First-principles data

Task: estimate the r2SCAN meta-GGA result for ZnO (space group P63mc) (wurtzite structure, under a constant hydrostatic tension of 2 GPa, in shear on (0001) along [1-100], other stresses relaxed, stress and strain counted from the hydrostatic state).
Answer: d(Zn–O) of the most stretched bond at shear strain γ = 0% 1.991 Å, d(Zn–O) of the most stretched bond at shear strain γ = 1.4% 1.991 Å, d(Zn–O) of the most stretched bond at shear strain γ = 3.5% 1.991 Å, d(Zn–O) of the most stretched bond at shear strain γ = 7% 1.992 Å, d(Zn–O) of the most stretched bond at shear strain γ = 10.5% 1.994 Å and d(Zn–O) of the most stretched bond at shear strain γ = 14% 1.997 Å